DFT results

single Mn adatom on 3% biaxially tensile-strained Au(111) by r²SCAN+rVV10 -> distance to the nearest Au atom (at the easiest hop's saddle) 2.51 Å, height above the clean surface's outermost atom (at the easiest hop's saddle) 1.73 Å, Bader charge (at the easiest hop's saddle) 0.88 e, magnitude of its Hirshfeld spin moment (at the easiest hop's saddle) 4.77 μB